Simulation summary

ωB97X-D3(BJ) predicts that the gas-phase ligand exchange CoCl2 + SiH(CH3)3 → CoHCl + SiCl(CH3)3 has a distance between the newly bonded Co and H atoms in the first product of 1.57 angstrom, a Mayer bond order (MBO) of the newly formed Co–H bond in the first product of 0.96, a Hirshfeld charge of Co in the first product of 0.47 e, a Si-Cl bond length in the second product (bond formed by the reaction) of 2.08 angstrom, a Mayer bond order between the newly bonded Si and Cl atoms in the second product of 1.09 and a Hirshfeld (stockholder) charge on the second product's Si atom of 0.39 e.